Simulation summary

*AlI3 → *AlI2 + *I on Al3Ti(110) (Al-terminated) by rev-vdW-DF2 (remark: this method puts whole depositions too far uphill) => reaction energy (each species adsorbed separately) -0.03 eV
ferroelectric orthorhombic HfO2, V_{Hf}, spin-polarized, total moment 0 μB at charge state -2 and 1 μB at charge state -3, not the lowest-energy structure but a metastable one at charge state -2 by DFT-r2SCAN (remark: a lower electronic state was found; one charge is never the lowest (negative U); such barriers missed their lab check, and real ones can be far lower) => classical capture barrier from the configuration-coordinate curves (hole capture at charge -3) 0.14 eV
aqueous cleavage of the Hf-O bond of Hf(OH)3-OZr(OH)3 (a cluster model of doped or mixed HfO2) by H3PO4, microsolvated by 3 extra waters, 1 mol/L etchant, metal binds the entering ligand first by ωB97M-V/SMD//B3LYP-D4 (remark: this method missed its lab check; the change with temperature is unreliable; rough, as its top isn't a saddle; B3LYP-D4 and ωB97M-V disagree, so the saddle may be misplaced; the metal has fewer neighbors than in many solids, so may react far more easily than its film; the metal may hold too few waters; ωB97M-V's barriers on metals are below measured ones; forms with a further bridge, which can be much lower, were left out) => Gibbs energy barrier at 80 °C (largest rise from the reactants or any minimum reached first, even off the path) 92.2 kJ/mol, log10 of the Eyring rate per bond in s⁻¹ (80 °C, 1 mol/L of etchant) -0.8, Gibbs energy barrier at 160 °C (largest rise from the reactants or any minimum reached first, even off the path) 95.6 kJ/mol, log10 of the Eyring rate per bond in s⁻¹ (160 °C, 1 mol/L of etchant) 1.4
a-Ga2O3, Ga atom (bonded to 4 O at 1.80 to 1.89 Å), quenched sample no. 4, free of defects by DFT-r2SCAN (remark: such values missed their lab check; a learned potential made the glass) => quadrupole coupling C_Q of ⁷¹Ga -11.2 MHz, field-gradient asymmetry η 0.07
amorphous SiO2 with 4.1 OH per nm², carrying the product of O-H* + RuCpEt(CO)2 → O-Ru(C5H5)(CO)2* + C2H6, reaction Ru(C5H5)(CO)2* + H2 → RuH(C5H5)(CO)2* + H* (with that H on an atom that held the fragment, and then RuC7H6O2 leaves to the gas), in-plane cell area 1.45 nm², pressure of the gas 10 Pa by transition-state theory on r2SCAN+rVV10 (remark: not checked against measurements; an upper limit; one patch of a glass that a learned potential made; the precursor's own reaction is doubtful; the slab has a lower form) => log10 of the net rate per site in s⁻¹, ignoring competing reactions (150 °C) -9.7, log10 of the net rate per site in s⁻¹, ignoring competing reactions (250 °C) -7.1, log10 of the net rate per site in s⁻¹, ignoring competing reactions (350 °C) -5.4, log10 of the net rate per site in s⁻¹, ignoring competing reactions (450 °C) -4.1
NiAl in Pm-3m, No. 221, [111] tensile test under a steady hydrostatic tensile preload of 2 GPa, otherwise free to deform, stress and strain zeroed after preloading by DFT-r2SCAN => true tensile stress (at 1% tensile strain) 2.91 GPa, true tensile stress (at 2.5% tensile strain) 6.83 GPa, true tensile stress (at 5% tensile strain) 12.3 GPa, true tensile stress (at 7.5% tensile strain) 16.5 GPa, true tensile stress (at 10% tensile strain) 19.6 GPa
bixbyite In2O3 in Ia-3, No. 206, N_{O}, 1 × 10²⁰ defects per cm³ in the +3 charge state, 2 unpaired spins each, nitrogen displaced from the lattice site on relaxation, excluding scattering by free carriers by PBEsol (partly with r2SCAN force constants) + T-matrix and Boltzmann transport (remark: the same calculation in r2SCAN missed its lab check on dopants that give free carriers; the defect's scattering is probably a little low; leaves out scattering by the defect's spin or reorientation; rough, as an atom is too loosely held to be harmonic) => mean phonon-defect scattering rate (0.5 THz) 1.4 ns⁻¹, mean phonon-defect scattering rate (1 THz) 66 ns⁻¹, mean phonon-defect scattering rate (1.5 THz) 140 ns⁻¹, mean phonon-defect scattering rate (2 THz) 56 ns⁻¹, mean phonon-defect scattering rate (3 THz) 110 ns⁻¹, mean phonon-defect scattering rate (4 THz) 100 ns⁻¹
Cu2O(100) with 5.6 bridging OH per nm² (a model of copper's native oxide), reaction O-H* + HfCpCl3 → O-HfCl3* + CpH (HfCpCl3 = trichloro(cyclopentadienyl)hafnium), 1.43 nm² cell, gas at 10 Pa by transition-state theory on HSE06-D3(BJ)//r2SCAN+rVV10 (remark: r2SCAN+rVV10 missed its lab check on sticking probabilities; includes a rearrangement of the surface; with estimated vibrations) => log10 of the net rate per site in s⁻¹, ignoring competing reactions (150 °C) 1.1, log10 of the net rate per site in s⁻¹, ignoring competing reactions (250 °C) 3.0, log10 of the net rate per site in s⁻¹, ignoring competing reactions (350 °C) 2.5, log10 of the net rate per site in s⁻¹, ignoring competing reactions (450 °C) 2.0
amorphous In-Zn oxide (In:Zn = 1:2), O atom (bonded to 3 In; 3.92 Å from the defect) at interstitial H (charge -1; as a hydroxyl; nearest metals Zn at 2.5 Å, Zn at 2.5 Å, Zn at 2.7 Å, In at 2.9 Å and Zn at 3.1 Å) by DFT-r2SCAN (remark: not checked against measurements; a learned potential made the glass; it may ionize in a larger cell; metals trap two of the electrons, and in HSE06 such forms are almost never as stable as charge +1; includes a lasting rearrangement of the glass; without the cell's charged background, about 0.2 eV higher per unit of positive charge; with the core hole its sign may differ) => initial-state O 1s binding-energy shift (relative to its element's mean in the defect-free film) 0.17 eV, initial-state O 1s binding-energy shift (relative to the same atom without the defect) 0.01 eV
the gas-phase reaction AlH(CH3)I → AlHI + CH3 by ωB97M-V//PBE0-D3(BJ) (remark: not checked against measurements) => reaction enthalpy at 298 K 348.6 kJ/mol
amorphous SiO2 between TaN(001) electrodes with 4.0 more O per nm², Si atom (bonded to 4 O at 1.59 to 1.67 Å; 5.4 Å into the amorphous SiO2 from the electrode's outer plane) in a stack by r2SCAN ΔSCF (remark: atoms' shifts narrowly missed their lab check; one small model of the interface; the oxide's binding energies are probably too high) => core-level Si 2p binding energy (from the Fermi level, calibrated to one measured line) 103.33 eV
hexagonal wurtzite Al0.75Y0.25N(0001) slab between the Si-terminated (111) surfaces of two NiSi2 electrodes shorted together, 8 cation planes thick, ordered alloy with zigzag chains of the rarer cation, fluorite-type NiSi2 strained to fit the film, abrupt single-domain model by LDA on r2SCAN+rVV10 geometries (remark: not checked against measurements) => out-of-plane electric field in the film (negative if it opposes the polarization) -1.8 MV/cm
a-GaZnO (Ga:Zn = 5:1), Ga atom (neighbours O at 1.83, 1.92 and 1.96 Å; H at 2.19 Å; nearest metal Ga at 2.87 Å; 1.34 Å from the defect) with the most spin in its sphere at an O vacancy holding one H (charge 0; as H on metal; the missing O was bonded to 3 Ga; nearest metals Ga at 1.3 Å, Ga at 1.7 Å, Ga at 2.8 Å, Ga at 3.3 Å and Ga at 3.5 Å) by LAK on r2SCAN geometries (remark: a learned potential made the glass; this form is never the stable one in HSE06) => net s spin on the atom (in its PAW sphere) 0.091 electrons, net p spin on the atom (in its PAW sphere) 0.073 electrons, net d spin on the atom (in its PAW sphere) 0.008 electrons
step MoH* + H* ⟶ H2* + Mo* on the Mo(321) slab by optB88-vdW//rev-vdW-DF2 (remark: the same calculation in rev-vdW-DF2 missed its lab check; probably too high; no saddle, and the path may rise further) => energy of the proposed path's top above the separately adsorbed reactants 1.05 eV
oxygen vacancy near the a-HfO2/a-InGaZn4O7 interface, with the Fermi level at the a-InGaZn4O7 VBM and O2 molecules as reference state, 4.0 Å into a-InGaZn4O7 from interface 1, bonds to 1 indium and 3 zinc by DFT-HSE06 (remark: one site in one model; not checked against measurements) => formation energy (charge +1) 1.33 eV
Sc substituting for Al paired with O substituting for N at the 180° domain wall on (10-10) in wurtzite AlN, zigzag inversion domain wall IDB*, charge +1, defect on sites (0.333, 0.667, 0) and (0.333, 0.667, 0.5) of the non-polar prototype cell, one defect in every 93 Å² of wall plane, wall held planar throughout its motion by r2SCAN on r2SCAN+rVV10 geometries (remark: not checked against measurements) => barrier for the same area of wall without the defect 3.110 eV
the reaction MoI* + H* → Mo* + HI* on Si-terminated hexagonal MoSi2(10-11) by harmonic transition-state theory on rev-vdW-DF2 (remark: this method missed its lab check on barriers) => log10 of the forward rate constant in s⁻¹ (200 °C, per site at unit coverages) -11.5, log10 of the forward rate constant in s⁻¹ (300 °C, per site at unit coverages) -7.0, log10 of the forward rate constant in s⁻¹ (400 °C, per site at unit coverages) -3.8, log10 of the backward rate constant in s⁻¹ (300 °C, per site at unit coverages) 11.7
CuAl2 in I4/mcm, Rh migration by the vacancy mechanism, on Al's site, paired with a vacancy of Al, rich limits set by the pure elements or spontaneous vacancies, ignoring other compounds by DFT-r2SCAN (remark: this method missed its lab check; diffusion in real samples may be far faster) => activation energy of diffusion with equilibrium vacancies (Cu-rich) 1.96 eV, activation energy of diffusion with equilibrium vacancies (Al-rich) 2.20 eV
CdS in P63mc, I2 stacking fault on (0001), under 2% compressive biaxial strain in the plane by DFT-r2SCAN (remark: not checked against measurements) => fault energy 8.6 mJ/m²
amorphous In-Ga oxide (In:Ga = 3:1), O atom (bonded to 2 In and 1 Ga; 3.85 Å from the defect) at interstitial H (charge +1; as a hydroxyl; nearest metals In at 2.4 Å, Ga at 2.6 Å, In at 2.7 Å, In at 2.9 Å and Ga at 3.2 Å) by DFT-r2SCAN (remark: not checked against measurements; a learned potential made the glass; without the cell's charged background, about 0.2 eV higher per unit of positive charge; with the core hole its sign may differ) => initial-state O 1s binding-energy shift (relative to its element's mean in the defect-free film) -0.23 eV, initial-state O 1s binding-energy shift (relative to the same atom without the defect) 0.10 eV
ligand substitution [Zn(H2O)6]²⁺ + CH2N5⁻ ⇄ [Zn(CH2N5)(H2O)5]⁺ + H2O in aqueous medium, ligand, in any protonation state: 5-aminotetrazolate by PBE0-D3(BJ)/SMD//B3LYP-D4 with 12 explicit outer waters (remark: the same calculation in ωB97M-V/SMD missed its lab check; the method's mean absolute error on like measurements is 2.2 log units) => log10 of the binding constant at 25 °C 1.8
a free-standing (111) film of 5 cation layers cut from cubic P-43m ZrO2, at +3% biaxial strain, bare, held to its symmetry by r2SCAN+rVV10 (remark: not checked against measurements; keeps its phase only while its symmetry is held) => mean bond length of O bound to 3 cations (at the polarization's positive face) 2.20 Å, mean Bader charge of O bound to 3 cations (at the polarization's positive face) -1.34 e, mean bond length of O bound to 4 cations (at the polarization's positive face) 2.25 Å, mean Bader charge of O bound to 4 cations (at the polarization's positive face) -1.35 e
aqueous-phase Ge–Si bond scission in the SiGe model cluster Ge(SiH3)(OH)2-SiH3 by H2O with the assistance of F⁻, 3 additional explicit water molecules, 1 M etchant, associative mechanism by ωB97M-V/SMD//B3LYP-D4 (remark: this method missed its lab check) => electronic energy of the product complex relative to the separated reactants -68.0 kJ/mol
amorphous SiC:H with a hydrogen content of 42 at.% (simulation cell Si40C44H60), reaction Si-C + NH3 → Si-NH2 + H-C of one molecule with one Si-C bond, at one 1.91 Å bond picked for a low transition state and for a low product, with the attacked Si bonded to 1 H and 3 C, and the leaving C to 1 H and 3 Si at angles of 101°, 103° and 131° to the bond by PBE0-D3(BJ) on r2SCAN+rVV10 geometries (remark: the same calculation in r2SCAN+rVV10 missed its lab check on reaction energies; the glass is a bond-switching model) => reaction energy (from the free gas and the empty glass, negative if favourable) -1.10 eV
splitting of Ru(CH2CHCHCH2)(CO)2* into co-products Ru(CO)2* and CH2CHCHCH2* on the (0001) face of ruthenium by optB88-vdW//rev-vdW-DF2 (remark: this method puts whole depositions too far uphill) => reaction energy (each species adsorbed separately) -0.17 eV
isolated system of one neutral strontium atom and one neutral palladium atom, classical trajectories on the repulsive branch of the lowest potential curve found, at the stated c.m. energy by scalar-relativistic LDA (remark: not checked against measurements) => momentum-transfer cross section (at 100 eV) 4.58 Å², momentum-transfer cross section (at 300 eV) 3.02 Å², momentum-transfer cross section (at 1000 eV) 1.74 Å², momentum-transfer cross section (at 3000 eV) 0.911 Å²
amorphous Al2O3 surface bearing 7.2 OH groups per nm², reaction OctSH → C8H17S* + H* (by S-H scission; OctSH = 1-octanethiol), 2.22 nm² surface unit cell by r2SCAN+rVV10 (remark: one patch of a glass that a learned potential made; the slab has a lower form) => length of the new H-O bond in the product 1.01 Å, length of the new S-Al bond in the product 2.29 Å
a-InZnO (In:Zn = 1:3), O atom (bonded to 1 In and 3 Zn; 3.42 Å from the defect) at interstitial H (charge +1; as a hydroxyl; nearest metals Zn at 2.3 Å, Zn at 2.4 Å, Zn at 2.5 Å, Zn at 2.6 Å and Zn at 2.7 Å) by DFT-r2SCAN (remark: such values missed their lab check; a learned potential made the glass) => quadrupole coupling C_Q of ¹⁷O 2.09 MHz, field-gradient asymmetry η 0.38
S-phase Al2CuMg, crystal structure from r2SCAN, cell edges a, c, b in order of increasing length by DFT-PBEsol => mean Fermi velocity 10.3 ×10⁵ m/s
InAs in F-43m, No. 216, V_As at the (111) ISF, charge state +1 by PBEsol on rescaled r2SCAN geometries (VASP) (remark: not checked against measurements; uncertain by about 0.005 eV from the potential step across the fault) => segregation energy (on the site nearest the fault plane, negative if bound, from the side of the polar fault on which the guest's energy is lower) -0.029 eV, segregation energy (on the lowest site near the fault, negative if bound, from the side of the polar fault on which the guest's energy is lower) -0.034 eV
interstitial gallium impurity in amorphous hydrogenated carbon (a-C:H, 36% H), E_F = (E_VBM + E_CBM)/2 by HSE06 on r2SCAN geometries (remark: not checked against measurements; the glass is a bond-switching model; no lower charge was tried; charge or spin leaves the guest in some cells) => most stable charge state 0.00 e
HfSn in P213, No. 198, relaxed using the r2SCAN functional by DFT-PBEsol (remark: the lattice has imaginary phonons at 295 K in one or more functionals) => mean Fermi velocity 3.22 ×10⁵ m/s